reaction AuCl(PH₃)(g) + e⁻ → Au(PH₃)⁺(g) + Cl⁻(g) + e⁻
functional: r²SCAN-D4//ωB97X-D3(BJ)
remark: not checked against measurements
thermodynamic threshold energy at 0 K: 7.62 eV

face-centered cubic lead, single-crystalline, specularity parameter p = 0, average over crystal orientations
functional: RPBE + a Boltzmann size-effect model
remark: not checked against measurements; the lattice has imaginary phonons at 295 K in one or more functionals
ρ(295 K) of a square wire, w = h = 5 nm: 33.0 micro-ohm cm
ρ(295 K) of a square wire, w = h = 10 nm: 24.2 micro-ohm cm
ρ(295 K) of a square wire, w = h = 20 nm: 19.8 micro-ohm cm
ρ(295 K) of a square wire, w = h = 50 nm: 17.3 micro-ohm cm

Ti(C₆H₆)(NH₂)(ads) → Ti(C₆H₆)(ads) + NH₂(ads) on mixed-terminated (N/Ti) TiN(100)
functional: harmonic transition-state theory on optB88-vdW//rev-vdW-DF2
remark: the same calculation in rev-vdW-DF2 missed its lab check on barriers
log10 kf(200 °C) in s⁻¹: -2.8
log10 kf(300 °C) in s⁻¹: 0.0
log10 kf(400 °C) in s⁻¹: 1.9
log₁₀(k_−1/s⁻¹), reverse step, per site with θ = 1 for each reacting adsorbate, T = 300 °C: 10.7

N on O's site in amorphous In-Ga oxide (In:Ga = 3:1), charge 0, with N bonded to In at 2.16 Å, In at 2.17 Å, In at 2.21 Å, In at 2.24 Å
functional: DFT-r2SCAN
remark: a learned potential made the glass
net atomic charge of that N from Bader analysis: -1.25 e